Calculated properties

HfTiV2O8 (C222), -1% biaxial strain in the (010) plane by PBE => net moment 0.17 μB/atom
AgCu2Co (P-6m2, no. 187) by RPBE => net moment 0.43 μB/atom
Co4NiGe (P-6m2, no. 187) by LDA => net moment 0.80 μB/atom
MgCuAl4O8 (F-43m, no. 216) by PBEsol => net moment 0.07 μB/atom
CdMnFeO4 (Pnma, no. 62) by r²SCAN => net moment 0.00 μB/atom
CrSSe (P3m1), -4.5% biaxial strain in the (0001) plane by rev-vdW-DF2 => net moment 0.70 μB/atom
CoAg2Cu (Pmm2, no. 25), (001) biaxial strain, ε = +1.5% by PBEsol => net moment 0.40 μB/atom
In2CrF5 (Cmcm, no. 63) by PBE+U => net moment 0.00 μB/atom
Tb2BiO2 (I4/mmm, no. 139) by r²SCAN => net moment 2.38 μB/atom
BaY2MnO5 (I4/mcm, no. 140) by PBE+U => net moment 0.00 μB/atom
NdOBr (Cmme), +0.75% uniaxial strain along [100] by PBE0 => net moment 0.00 μB/atom
CoBi2O4 (P42/mbc, no. 135) by r²SCAN => net moment 0.00 μB/atom
spinel MgNi2O4, in the ferromagnetic phase by HSE06 => net moment 0.29 μB/atom
Mn3Co6In2Sb (P-3m1) by r²SCAN => net moment 1.36 μB/atom
Na14MnCoO9 (P3, no. 143) by r²SCAN => net moment 0.32 μB/atom
CoCuAl2 (Fm-3m, no. 225), in the unit cell of RhCuAl2 by PBEsol => net moment 0.00 μB/atom